Computed values

Crystal	System	Functional	Shortest bond length Ga-O [Å]	Longest bond length Ga-O [Å]	Bond length Ga-O (to the adsorbate) [Å]
hydroxylated (010) surface of β-Ga2O3 with OH densities of 5.8 nm⁻² (terminal) and 5.8 nm⁻² (bridging)	surface Ga atom (bonded to 5 O, and to O of the adsorbate; 1.8 Å below the adsorbate-free surface's top heavy atom) beside intact adsorbed MeOH, adsorption density 0.73 nm⁻²	r²SCAN+rVV10	1.91	2.08	2.13